{"formula": "CSi11", "sg": "R3", "xc": "GFN1-xTB (tight binding)", "B0 [GPa]": 95}
{"formula": "NiNb2S5", "sg": "Cmcm", "case": "(010) biaxial strain, ε = -1.5%", "xc": "PBE+D3(BJ)", "cell length a [Å]": 3.301, "unit-cell edge length b [Å]": 12.01, "c-axis length [Å]": 14.80, "ρ_calc [g/cm³]": 4.582, "mean distance to the closest neighbouring atom [Å]": 2.328, "shortest Nb–neighbor distance in the first coordination shell [Å]": 2.435}
{"formula": "cubic perovskite CsCdF3", "sg": "Pm-3m", "case": "(001) biaxial strain, ε = -2.4%", "xc": "PBE", "atomic volume [Å³/atom]": 18.4}
{"formula": "TiTaSi4", "sg": "C2/m", "case": "(001) biaxial strain, ε = +1%", "xc": "PBEsol", "cell length a [Å]": 13.72, "unit-cell edge length b [Å]": 3.561, "c-axis length [Å]": 7.112, "ρ_calc [g/cm³]": 6.522, "mean distance to the closest neighbouring atom [Å]": 2.495, "shortest Ti–neighbor distance in the first coordination shell [Å]": 2.575}
{"formula": "HfSnO4", "sg": "R-3m", "xc": "PBE", "ρ_calc [g/cm³]": 8.919, "mean distance to the closest neighbouring atom [Å]": 2.198, "cell length a [Å]": 3.562, "c-axis length [Å]": 18.36, "average nearest-neighbor distance at the 8-coordinate Sn site [Å]": 2.224}
{"formula": "ordered Ge0.25Si0.75", "sg": "P3m1", "case": "(10-10) biaxial strain, ε = -1%", "xc": "GFN1-xTB (tight binding)", "lowest zone-centre optic mode frequency (negative when imaginary) [cm⁻¹]": 73.12}
{"formula": "TiNbCo4", "sg": "F-43m", "xc": "PBE", "electronic DOS in a window of about ±0.2 eV centered on the Fermi energy [states/eV per atom]": 1.468, "spin polarization near EF [%]": -10.73, "highest spin magnetic moment among all atomic sites [μ_B]": 0.399}
{"formula": "HgCl", "sg": "I4/mmm", "case": "(100) biaxial strain, ε = +1%", "xc": "r2SCAN+D3(BJ)", "calculated bandgap energy [eV]": 2.65, "measured": "unstrained HgCl (I4/mmm): band gap = 3.5 eV"}
{"formula": "ordered CdSe0.5Te0.5", "sg": "P3m1", "case": "uniaxially strained by -3% along [1-100]", "xc": "PBEsol", "cell length a [Å]": 4.352, "c-axis length [Å]": 7.298, "ρ_calc [g/cm³]": 5.855, "mean distance to the closest neighbouring atom [Å]": 2.664, "shortest Te–neighbor distance in the first coordination shell [Å]": 2.754, "largest Te–ligand distance in the first coordination shell [Å]": 2.800}
{"formula": "L12 TiPd3", "case": "at the lattice parameters of FePd3", "xc": "PBEsol", "calculated bandgap energy [eV]": 0.00}
{"formula": "Mo2S2SeTe", "sg": "P3m1", "case": "(0001) biaxial strain, ε = +1.5%", "xc": "PBE+D3(BJ)", "remark": "without LO-TO splitting", "ω_max(Γ) [cm⁻¹]": 421}
{"formula": "KAg2Cl3", "sg": "Immm", "xc": "r2SCAN", "GH [GPa]": 8.41, "Young's modulus E in the Hill approximation [GPa]": 23.30, "νH": 0.386, "longitudinal sound velocity vl (polycrystalline) [km/s]": 3.301, "vt (polycrystal) [km/s]": 1.423}
{"formula": "HfVO4", "sg": "R-3m", "xc": "PBEsol", "ρ_calc [g/cm³]": 8.447, "mean distance to the closest neighbouring atom [Å]": 2.060, "cell length a [Å]": 3.465, "c-axis length [Å]": 16.64, "average nearest-neighbor distance at the 8-coordinate V site [Å]": 2.068}
{"formula": "IrRh", "sg": "Pmmm", "case": "uniaxially strained by -0.5% along [001]", "xc": "r2SCAN", "atomic volume [Å³/atom]": 14.0}
{"formula": "CrSBr", "sg": "Pmmn", "xc": "HSEsol", "calculated bandgap energy [eV]": 1.69, "measured": "band gap = 1.5 eV (approximate)"}
{"formula": "SrMgCl4", "sg": "Cmc2_1", "xc": "r2SCAN+D4", "calculated minimum direct band gap [eV]": 5.671}
{"formula": "TiRuCo2Si8", "sg": "P2/m", "case": "external pressure of 4 GPa", "xc": "PBEsol", "atomic volume [Å³/atom]": 13.6}
{"formula": "Ga2Al3Sb5", "sg": "Imm2", "case": "-2.25% biaxial strain in the (100) plane, other dimensions held", "xc": "rSCAN", "harmonic mean of the directional hole effective masses [m₀]": 0.180}
{"formula": "ZrNb6N7", "sg": "R-3m", "xc": "PET-OMat-S (machine-learned potential)", "remark": "without LO-TO splitting", "ω_max(Γ) [cm⁻¹]": 526}
{"formula": "ordered W0.5Mo0.5Se2", "case": "isolated sheet", "xc": "LDA", "ionization potential [eV]": 5.47}
{"formula": "γ-CuI", "sg": "F-43m", "case": "started as Pc", "xc": "GFN1-xTB (tight binding)", "relative energy vs. the sphalerite-type polymorph [meV per atom]": 0.11}
{"formula": "CoAl", "sg": "P2/m", "xc": "WC", "remark": "doubtful: it includes the strain energy of another functional's geometry", "E_f [eV per atom]": -0.41, "measured": "CoAl (B2, Pm-3m): formation enthalpy = -108.4 kJ/mol, or -0.5616 eV/atom"}
{"formula": "NaMnBi", "sg": "P4/nmm", "case": "(110) biaxial strain, ε = +1.5%", "xc": "PBE0", "net magnetization [μ_B/atom]": 0.00}
{"formula": "TaSiC2", "sg": "P3m1", "case": "P3m1 order with 38% unlike pairs", "xc": "PBE", "electronic DOS in a window of about ±0.4 eV centered on the Fermi energy [states/eV per atom]": 0.313}